Calculated properties

Q: What does LAK ΔSCF on r²SCAN geometries give for a Pt atom (bonded to 1 O at 2.00 Å and 9 Pt at 2.61 to 2.99 Å; bonded to the added O; 2.3 Å into the electrode from the electrode's outer plane) at interstitial O (2.9 Å into the electrode from the electrode's outer plane) in a stack of amorphous HfO2 between Pt(111) electrodes (remark: atoms' shifts narrowly missed their lab check; one small model of the interface; the stack has a lower, rebuilt form; includes a wider rearrangement of the stack)?
A: The ΔBE (Pt 4f, same atom, with defect minus without) is 0.64 eV.